Q: What does r²SCAN give for Cu3Nd3Sb4 (No. 220)?
A: The 5d-projected electron count per Nd site in the occupied bands is 2.3, the band center ε_5d − E_VBM of occupied Nd states is -2.62 eV, the 3d-projected electron count per Cu site in the occupied bands is 9.7, the band center ε_3d − E_VBM of occupied Cu states is -3.36 eV, the 5s-projected electron count per Sb site in the occupied bands is 1.6 and the band center ε_5s − E_VBM of occupied Sb states is -9.41 eV.

Q: What does r²SCAN give for BiNi4Sc (No. 216)?
A: The 3d-projected electron count per Sc site in the occupied bands is 2.0, the centroid of the occupied Sc 3d PDOS (EF = 0) is -2.55 eV, the 3d-projected electron count per Ni site in the occupied bands is 8.9, the centroid of the occupied Ni 3d PDOS (EF = 0) is -1.83 eV, the 6s-projected electron count per Bi site in the occupied bands is 1.7 and the centroid of the occupied Bi 6s PDOS (EF = 0) is -11.94 eV.

Q: What does r²SCAN give for Zr2MgC (No. 166)?
A: The 4d-projected electron count per Zr site in the occupied bands is 3.0, the centroid of the occupied Zr 4d PDOS (EF = 0) is -2.24 eV, the 2p-projected electron count per C site in the occupied bands is 3.3 and the centroid of the occupied C 2p PDOS (EF = 0) is -3.37 eV.

Task: estimate the r²SCAN result for Ag3Ga2Sn (Cmcm).
Answer: 5s-projected electron count per Sn site in the occupied bands 1.6, centroid of the occupied Sn 5s PDOS (EF = 0) -6.95 eV, 5p-projected electron count per Sn site in the occupied bands 2.6 and centroid of the occupied Sn 5p PDOS (EF = 0) -3.21 eV